DFT results

compound  space group  system  theory  remark  result  measured
K₄I₃Cl  #221  neutral chlorine vacancy defect (VCl), 32-atom simulation cell  DFT (PBE)  -  average outward displacement of the defect's nearest neighbors 0.284 angstrom; largest host-atom relaxation distance 0.284 angstrom  -
YLaO₃  #156  -  HSE06@PBE  -  theoretical maximum bandgap in the neighbourhood of the Fermi energy 5.835 eV; theoretical HOMO-LUMO gap 5.835 eV  -
HfAgRbTe₃  #11  (001) surface, 10.0 Å thick film  HSE06 hybrid DFT  -  E_vac − E_CBM 3.98 eV  -
HfZr2CN2  P3m1  O substituting for N (next to 3 Hf and 3 Zr), 1 in 8  r2SCAN meta-GGA  -  lattice constant a 3.262 angstrom; lattice constant c 7.965 angstrom; ⟨d⟩ from the doped site to its 6 NNs 2.378 angstrom; ΔV_atom/V_atom 0.149 %  -
CdCaC₂O₆  #148  gallium substituting for carbon (GaC), 1 out of 8  DFT (PBE)  doubtful: it includes the strain energy of another functional's geometry  ΔE_sub 3.41 eV  -
NiPtSi₂  #31  (100) surface, 5.3 Å thick film  SevenNet-0 (machine-learned potential)  -  surface energy 1.06 J/m2  -
WMnAs  P4/nmm  (100) surface, 9.4 Å film  DFT-LDA  doubtful: it includes the strain energy of another functional's geometry  surface energy 2.28 J/m2  -
ThPd2Si2  I4/mmm  Pt substituting for Pd, 1 in 10  DFT-LDA  -  near-Fermi-level density of states (DOS, window half-width ≈ 0.4 eV) 0.488 states/eV per atom  -
Au₃K₂  -  slab cut parallel to the (100) plane, roughly 7 Å in thickness, outermost Au sites occupied by Cu  DFT (PBEsol)  -  theoretical band gap 0.00 eV  -
Al₃Ni₂Rh  #12  (001) surface, 6.2 Å thick film  DFT (PBEsol)  -  surface energy 1.74 J/m2  -
hexagonal ReB₂  -  titanium substituting for rhenium (TiRe), 1 out of 8  BLYP  -  near-Fermi-level density of states (DOS, window half-width ≈ 0.4 eV) 0.230 states/eV per atom  -
Ga₂TeSe  #164  2D sheet, 2-layer-thick film  r2SCAN+D3(BJ)  -  E_vac − E_CBM 4.11 eV  -
PtAu3  C2/m  -  DFT (PBEsol)  -  lattice constant a 9.443 angstrom; b-axis length 2.847 angstrom; lattice constant c 4.953 angstrom; ρ_calc 19.90 g/cm³; mean distance to the closest neighbouring atom 2.828 angstrom; conventional unit cell angle β 99.93 degrees  -
S  #154  -  PBE+D3(BJ)  -  bulk modulus K 16 GPa  S (orthorhombic, Fddd): bulk modulus = 7.61 GPa
WN  #186  (112̄0) surface, 8.7 Å thick film  PET-MAD-S 1.6 (machine-learned potential)  -  surface energy 1.48 J/m2  -
HfCo₂Si₂  #139  (100) surface, 3.7 Å thick film  DFT (PBE)  -  near-Fermi-level density of states (DOS, window half-width ≈ 0.2 eV) 0.831 states/eV per atom  -